First-principles data

r²SCAN predicts that tetragonal AlBa$_{3}$O$_{5}$ (I4/mcm, No. 140) has a heat of formation of -2.84 eV atom⁻¹.
r²SCAN gives a (211) slab of tetragonal CdLi$_{2}$GeSe$_{4}$ (I$\bar{4}$, No. 82) a surface energy of 0.47 J/m2.
r²SCAN gives tetragonal ZnSO$_{4}$ (zinc sulfate) (I$\bar{4}$, No. 82) a net magnetic moment μ of 0.00 Bohr magnetons per atom.
r²SCAN gives tetragonal BiPd$_{6}$Mn (P4/mmm, No. 123) a calculated band gap E$_{g}$ of 0.00 eV.